Formula, Symmetry, System, Functional, Adsorption energy of H by r2SCAN [eV], Adsorption energy of CO by r2SCAN [eV], Adsorption energy of H less that of CO by r2SCAN [eV]
Ca2 Mg1 P3 Pt7, "I-4m2, tetragonal", (116) surface, DFT-r2SCAN, -0.72, -1.96, 1.23